* CaNa3S4Y (P-43m, #215): PET-OMat-S (machine-learned potential) formation energy -1.36 eV/atom
* Al4CuNiRh2 (Amm2, #38), at 5 GPa: DFT (PBEsol) electronic density of states near the Fermi level (within about 0.2 eV) 0.372 states/eV per atom